The (100) surface plane of rock salt ScN was studied in r2SCAN+rVV10, where its surface energy equals 1.59 J/m².
The (210) surface plane of triclinic Y$_6$Bi$_{17}$CrO$_{36}$ (space group P1) was studied in DFT (r2SCAN), where its surface energy equals 0.51 J/m².
Within DFT (r2SCAN), the (114) surface of CuGa3As2Te2 (space group P-4m2) is found to have a surface energy of 0.51 J/m².
Within DFT (r2SCAN), the (010) surface plane of orthorhombic Na$_2$CdCl$_4$ (space group Pbam) is found to have a surface energy of 0.25 J/m².
Within r2SCAN+rVV10, the (11$\bar{1}$) surface plane of lanarkite-type Pb$_2$MoO$_5$ is found to have a surface energy of 0.41 J/m².
The (11$\bar{2}$3) surface plane of rhombohedral Ti$_3$PtN (space group R$\bar{3}$c) was studied in DFT (r2SCAN), where its surface energy equals 2.42 J/m².
The (310) surface plane of tetragonal LiNi$_4$O$_5$ (space group I4/m) was studied in DFT (r2SCAN), where its surface energy equals 1.04 J/m².
The (001) surface plane of tetragonal ErTiSb (space group I4/mmm) was studied in DFT (r2SCAN), where its surface energy equals 0.88 J/m².
Within DFT (r2SCAN), the (01-2) surface of PdHf14ZrO32 (space group P1) is found to have a surface energy of 1.52 J/m².
Within r2SCAN+rVV10, the (001) surface plane of orthorhombic LiSc(CN$_2$)$_2$ (space group Pbcn) is found to have a surface energy of 0.74 J/m².
Within r2SCAN+rVV10, the (51$\bar{2}$) surface plane of monoclinic CuHgInTe$_3$ (space group Cm) is found to have a surface energy of 0.40 J/m².
Within r2SCAN+rVV10, the (10$\bar{1}$3) surface plane of trigonal NaIrSe$_2$ (space group P$\bar{3}$m1) is found to have a surface energy of 0.83 J/m².
The (130) surface plane of orthorhombic Tl$_2$MgTe$_2$ (space group Ibam) was studied in DFT (r2SCAN), where its surface energy equals 0.19 J/m².
Within r2SCAN+rVV10, the (401) surface plane of orthorhombic Ba$_5$Tl$_2$I$_2$ (space group Cmce) is found to have a surface energy of 0.42 J/m².
The (102) surface plane of tetragonal LiLaBi$_2$ (space group P4/nmm) was studied in r2SCAN+rVV10, where its surface energy equals 0.78 J/m².
The (201) surface plane of tetragonal Zr$_3$Sn$_2$ (space group P4/mbm) was studied in DFT (r2SCAN), where its surface energy equals 1.46 J/m².
Within DFT (r2SCAN), the (130) surface plane of orthorhombic Sm$_2$Ta$_3$O$_8$S$_2$ (space group Pbam) is found to have a surface energy of 1.22 J/m².
The (110) surface plane of orthorhombic KClO$_4$ (space group Pnma) was studied in DFT (r2SCAN), where its surface energy equals 0.19 J/m².
Within DFT (r2SCAN), the (001) surface plane of tetragonal Ra$_2$CuScO$_4$ (space group P4/mmm) is found to have a surface energy of 1.28 J/m².
Within DFT (r2SCAN), the (11$\bar{2}$1) surface plane of hexagonal YHgIn (space group P$\bar{6}$2m) is found to have a surface energy of 0.85 J/m².
The (001) surface plane of tetragonal Mn$_2$Ru$_3$Al$_6$ (space group I4/mmm) was studied in DFT (r2SCAN), where its surface energy equals 1.36 J/m².
Within DFT (r2SCAN), the (110) surface plane of orthorhombic BaCaGdNbO$_6$ (space group P222) is found to have a surface energy of 1.10 J/m².
The (010) surface of MoRh2 (space group Cmcm) was studied in DFT (r2SCAN), where its surface energy equals 2.62 J/m².
The (010) surface of Ag2GaTe3 (space group Cc) was studied in DFT (r2SCAN) (remark: perhaps lowered by a distortion), where its surface energy equals 0.27 J/m².